DFT results

Calculations on MoTe₂(001) [P2₁/m]/AlP(110) [F-43m] with r2SCAN+rVV10 yield a shortest distance across of 3.52 Å and an interface dipole of -0.12 eV.
With r2SCAN+rVV10, we obtain for TiO₂(100) [P4₂/mnm]/KH(100) [Fm-3m] a work of separation of 0.26 J/m², a shortest distance across of 2.79 Å and an interface dipole of 1.41 eV.
Calculations on a Re(10-10) contact to 1L TiS₃ with r2SCAN+rVV10 (remark: the sheet didn't stay whole) yield a unrelaxed work of separation of 5.801 J/m², a spacing of 1.759 Å, a work function of the contact of 4.842 eV and a change of vacuum level on adding the sheet of -0.019 eV.
Calculations on a PtSSe/Mo₀.₇₅W₀.₂₅Se₂ heterobilayer with HSE06 with r2SCAN's spin-orbit shift yield a theoretical lower sheet's gap of 1.776 eV and a theoretical upper sheet's gap of 2.111 eV.
With r2SCAN with HSE06 band edges, we obtain for a CoAl/4H-SiC(000-1) Schottky contact (remark: this method failed its lab check) an electron barrier of 1.07 eV and a hole barrier of 2.07 eV.
With r2SCAN+rVV10 with HSE06 band edges, we obtain for Ni(111) on CaMoO4(112) (scheelite structure) an electron barrier of 0.74 eV.
Calculations on the Ag(111)/Sr-terminated SrHfO₃(010) (orthorhombic perovskite structure) interface with r2SCAN+rVV10 (remark: this method failed a lab check: a work of adhesion's change between two substrates) yield a work of separation of 0.71 J/m², a work of adhesion (at most twice the metal's surface energy) of 0.71 J/m² and a contact angle of 115 degrees.
Calculations on ZnGa₂O₄(110) [Fd-3m]/AlAs(110) [F-43m] with r2SCAN+rVV10 yield a work of separation of 1.88 J/m², a shortest distance across of 1.79 Å and an interface dipole of -0.15 eV.
Calculations on P21/m Zn3Mo2O9(10-2) on C2/c ZnSiO3(110) with r2SCAN+rVV10 yield a work of separation of 0.95 J/m², a shortest distance across of 1.89 Å and an interface dipole of -0.50 eV.
With r2SCAN+rVV10 with HSE06 band edges, we obtain for the Ca₄As₂O(101) [I4/mmm]/Ag₂BaS₂(10-11) [P-3m1] heterointerface a valence offset (film less substrate) of 1.47 eV and a conduction offset (film less substrate) of 1.34 eV.
Calculations on the HgZnTe (25% Hg)–GaSb heterointerface, (110) orientation, at the in-plane lattice constant of GaSb with HSE06 with spin–orbit coupling (remark: this method failed a lab check: barrier for electrons) yield an electron barrier from the first layer into the second of -0.176 eV.
Calculations on SnSe on In2Se3-oct with r2SCAN+rVV10 with HSE06 band edges (remark: unreliable, as it has next to no gap; this method failed a lab check: barrier for holes) yield a hole barrier from the lower sheet into the upper of -1.539 eV.
Calculations on an ErPt₂/SiGe(110) Schottky contact with r²SCAN yield an interface energy of 0.36 J/m².
Calculations on the Cu(001)/TiO₂(101) (rutile structure) interface with r2SCAN+rVV10 (remark: this method failed a lab check: a work of adhesion's change between two substrates) yield a work of separation of 1.12 J/m², a work of adhesion (at most twice the metal's surface energy) of 1.12 J/m² and a contact angle of 116 degrees.
With r²SCAN, we obtain for a TaV₂/diamond(111) Schottky contact an interface energy of 2.01 J/m².
Calculations on P4/mmm BaNb7O9(001) on Pnnm RuAs2(101) with r2SCAN+rVV10 yield a shortest distance across of 2.46 Å and an interface dipole of -1.28 eV.
Calculations on R3c BaB2O4(11-20) on R-3m Bi2Te2S(0001) with r2SCAN+rVV10 yield a work of separation of 0.33 J/m², a shortest distance across of 2.64 Å and an interface dipole of -0.56 eV.
With r2SCAN+rVV10, we obtain for La₂TiO₅(010) [Pnma]/Cs₂TeBr₆(100) [Fm-3m] a work of separation of 0.30 J/m², a shortest distance across of 3.00 Å and an interface dipole of -0.02 eV.
With r2SCAN with HSE06's opening, we obtain for amorphous SiO₂/largely crystalline HfO₂ with an oxide layer whose cations are 75% Th and 25% Mg (remark: a learned potential made the glass) a theoretical slab gap of 5.032 eV.
With r2SCAN+rVV10, we obtain for the Sr(001)/Ti₂N(110) (anti-rutile structure) interface a work of separation of 1.48 J/m², a work of adhesion (at most twice the metal's surface energy) of 0.84 J/m², a contact angle of 0 degrees and a spacing of 2.19 Å.
Calculations on a Td-WTe₂ contact to 1L HfSe₂ with r2SCAN+rVV10 yield a unrelaxed work of separation of 0.252 J/m², a spacing of 3.429 Å, a work function of the contact of 4.515 eV and a change of vacuum level on adding the sheet of 0.474 eV.
Calculations on AlGaAs₂(100) [P-4m2] [zincblende (110)]/Ba₂PbO₄(001) [I4/mmm] with r2SCAN+rVV10 yield a work of separation of 0.72 J/m², a shortest distance across of 1.70 Å and an interface dipole of 2.04 eV.
Calculations on Pb on Cd2SeTe(001) with r2SCAN with HSE06 band edges (remark: this method failed a lab check: a barrier's change between two contacts on one III–V crystal; this method failed a lab check: a barrier's change between two nitrides or other such compounds on Si or Ge) yield an electron barrier of -0.05 eV and a hole barrier of 1.15 eV.
Calculations on Ru₂Si(100) [Pnma]/ZnS(10-10) [P6₃mc] [4H polytype] with r2SCAN+rVV10 yield a shortest distance across of 2.30 Å and an interface dipole of -0.33 eV.
With r2SCAN+rVV10 with HSE06 band edges, we obtain for the InSb(110) [F-43m]/ZrSe₂(0001) [P-3m1] heterointerface a valence offset (film less substrate) of 0.78 eV and a conduction offset (film less substrate) of 0.03 eV.
With r2SCAN+rVV10, we obtain for MgSe₂(110) [Pa-3]/PtS₂(0001) [P-3m1] a work of separation of 0.30 J/m², a shortest distance across of 2.58 Å and an interface dipole of -0.06 eV.
With r2SCAN+rVV10, we obtain for a Rh(111) contact to 1L α-In₂Se₃ (octahedral In down) a unrelaxed work of separation of 1.853 J/m², a spacing of 2.152 Å, a work function of the contact of 5.231 eV and a change of vacuum level on adding the sheet of -1.165 eV.
Calculations on Bi(0001) [R-3m]/AlInN₂(100) [Pmc2₁] [wurtzite (11-20)] with r2SCAN+rVV10 (remark: this method failed a lab check: work of separation) yield a work of separation of 0.80 J/m².
With r2SCAN+rVV10, we obtain for Fm-3m InTe(100) on I-4 Ni3P(100) a work of separation of 1.76 J/m², a shortest distance across of 2.52 Å and a contact potential of -0.38 eV.
Calculations on I-42d MgSiAs2(001) on Fd-3m Si(100), fit 3 with r2SCAN+rVV10 with dielectric-dependent hybrid r2SCAN band edges (remark: this method missed its lab check) yield a valence offset (film less substrate) of -0.65 eV and a conduction offset (film less substrate) of 0.22 eV.
With r²SCAN, we obtain for a La/GaN(000-1) Schottky contact an interface energy of -1.24 J/m².
With HSE06 with spin–orbit coupling, we obtain for the InGaP (68.75% In)–InAlAs (31.25% In) heterointerface, (001) orientation, at the in-plane lattice constant of InP an electron barrier from the first layer into the second of 0.410 eV, a hole barrier from the first layer into the second of -0.030 eV, a theoretical first layer's gap of 1.329 eV and a theoretical second layer's gap of 1.709 eV.